Calculated properties

We ran ωB97M-V//ωB97X-D3(BJ) on the gas-phase silylation Ir(MeCp)(cod) + SiH4 → Ir(SiH3)(cod) + MeCpH (MeCpH: 1-methylcyclopentadiene, cod: 1,5-cyclooctadiene) (remark: not checked against measurements) and found that its H(TS) − ΣH(isolated starting reactants) at 298 K for step 1 of 2 on the singlet path is 104.0 kJ/mol.
When the homogeneous gas-phase protolytic reaction between PtCl2(CO)2 and CH3OH producing Pt(CH3O)Cl(CO)2 and HCl is calculated with PBE0-D3(BJ)//ωB97X-D3(BJ) (remark: the same calculation in ωB97M-V missed its lab check on activation energies; one step's saddle wasn't found in DFT), the H(TS) − ΣH(isolated starting reactants) at 298 K for step 1 of 2 on the singlet path is 98.8 kJ/mol.
We ran PW6B95-D3(BJ)//ωB97X-D3(BJ) on the gas-phase ligand exchange Ru(Me-amd)2(CO)2 + BH3 → RuH(Me-amd)(CO)2 + BH2N(C(CH3)(NCH3))(CH3) (Me-amd: N,N'-dimethylacetamidinate) (remark: not checked against measurements) and found that its H(TS) − ΣH(isolated starting reactants) at 298 K for step 1 of 2 on the singlet path is -87.5 kJ/mol.
When the gas-phase oxidative addition of SiH2Cl2 to RhCl(CO) to form RhH(SiHCl2)Cl(CO) is calculated with PBE0-D3(BJ)//ωB97X-D3(BJ) (remark: the same calculation in ωB97M-V missed its lab check on activation energies; a lower saddle may exist), the relative enthalpy of the triplet transition state for step 2 of 2 at 298 K (separated reactants = 0) is 36.2 kJ/mol.
We ran PW6B95-D3(BJ)//ωB97X-D3(BJ) on the gas-phase ligand exchange Ru(CH3)Cp(CO)2 + AlH3 → RuH(CH3)(CO)2 + AlH2Cp (remark: not checked against measurements) and found that its H(TS) − ΣH(isolated starting reactants) at 298 K for step 2 of 2 on the singlet path is -14.2 kJ/mol.
We ran PBE0-D3(BJ)//ωB97X-D3(BJ) on the homogeneous gas-phase protolytic reaction between NbCl5 and N2H4 producing Nb(NH2NH)Cl4 and HCl (remark: the same calculation in ωB97M-V missed its lab check on activation energies) and found that its H(TS) − ΣH(isolated starting reactants) at 298 K for step 1 of 2 on the singlet path is -27.0 kJ/mol.
We ran PBE0-D3(BJ)//ωB97X-D3(BJ) on the oxidative addition Rh(acac)(g) + H2(g) → RhH2(acac)(g) (acac: acetylacetonate) (remark: the same calculation in ωB97M-V missed its lab check on activation energies; a ground state's spin is unsure; a lower saddle may exist) and found that its H(TS) − ΣH(isolated starting reactants) at 298 K for step 2 of 2 on the singlet path is -66.1 kJ/mol.
We ran PBE0-D3(BJ)//ωB97X-D3(BJ) on the gas-phase protolysis Pt(CH3)3Cp + HCl → Pt(CH3)2CpCl + CH4 (remark: the same calculation in ωB97M-V missed its lab check on activation energies) and found that its H(TS) − ΣH(isolated starting reactants) at 298 K for step 2 of 2 on the singlet path is 116.4 kJ/mol.